Simulation summary

| Compound | Case | Method | Result |
|---|---|---|---|
| wurtzite Al₀.₇₅Sc₀.₂₅N doped with 8.33% Ga on the cation sites | (0001) film at -1% biaxial strain, one quasi-random Al32Sc12Ga4N48 cell, uniform polarization reversal through the layered hexagonal structure | r2SCAN+rVV10 | saddle-point volume per cation site 20.13 Å^3; c/a ratio at the transition state 1.430; calculated band gap (at the transition state) 2.17 eV |
| NaCl-type Ga₀.₇₅Sc₀.₂₅N with B substituting 12.5% of the cations | stress-free, one quasi-random Ga30Sc12B6N48 cell | r2SCAN+rVV10 | cell volume normalised by the number of cation sites 20.03 Å^3 |
| wz-AlN:Li,V with 16.7% Li and 16.7% V as percentages of all cation sites | stress-free, one quasi-random Al32Li8V8N48 cell | r2SCAN+rVV10 | cell volume normalised by the number of cation sites 21.23 Å^3; c/a ratio 1.564; mean wurtzite internal parameter u 0.3976; overall spin moment of the cell obtained from a parallel-spin initial guess 2 μB |
| rock-salt AlN with 18.8% Si substitution and 6.25% compensating cation vacancies (both per cation site) | stress-free, one quasi-random Al36Si9N48 cell | r2SCAN+rVV10 | cell volume normalised by the number of cation sites 16.06 Å^3 |